r²SCAN run on SrBa₂Li₄P₄ in Immm finished: electric field gradient (EFG) Vzz at lithium nuclei = 0.081 ×10²¹ V/m², ηQ(Li) = 0.40, modulus of the lithium nuclear quadrupole coupling e²Qq/h = 0.079 MHz, highest-frequency Li NQR line = 0.040 MHz, electric field gradient (EFG) Vzz at barium nuclei = 4.66 ×10²¹ V/m², ηQ(Ba) = 0.67